Computed values

crystal	symmetry	case	functional	remark	isotropic hyperfine coupling constant of ¹⁷⁷Hf [MHz]	axial part (A∥ − A_iso)/2 of the ¹⁷⁷Hf hyperfine tensor [MHz]
monoclinic hafnium(IV) oxide	P2₁/c, no. 14	W–Mg complex (WHf–MgHf), charge -2, spin 1, about C1 symmetry, nucleus: Hf with 7 O at 2.04 to 2.25 Å, 3.42 Å from the atom with the most spin	DD-PBE0 on HSE06 geometries	hardly checked against measurements for such a metal; the isotropic part lacks core polarization	8.13	0.24